Simulation summary

When La2BaSi6 in P6/mmm, No. 191 is calculated with DFT (r2SCAN), the ρ × λ (worst axis) is 24.9 ×10⁻¹⁶ Ω m². When Ga2CuSc2 in C2/m, No. 12 is calculated with DFT (r2SCAN), the ρ × λ (worst axis) is 33.3 ×10⁻¹⁶ Ω m².